Crystal & Case & Functional & Remark & Result \\
\hline
monoclinic ZrO$_2$ & $\mathrm{La_{Zr}}$-$\mathrm{Sc_{Zr}}$ associate, charge -1, spin 1/2, about C1 symmetry, nucleus: Sc with 7 O at 2.03 to 2.66 Å, part of the defect, 2.04 Å from the atom with the most spin & HSE06 & this charge is never the stable one & net unpaired spin inside the atomic Voronoi polyhedron -0.012 electrons; l = 0 projected spin population in the atom's PAW sphere -0.001 electrons; PAW-sphere p spin population of the atom -0.002 electrons; d-projected spin magnetization within the atom's PAW sphere -0.011 electrons \\
Ru(CO)$_5$ on the (0001) surface of ruthenium & - & rev-vdW-DF2 & a ligand is bound by another atom than usual; some starts fell apart, so it may be short-lived & ΔZPVE on adsorption -0.06 eV; q$_{Bader}$(ads) -1.38 e; Δφ on adsorption at 1.59 nm² per adsorbate 0.27 eV; maximum harmonic vibrational wavenumber of the adsorbate 2016 cm^-1 \\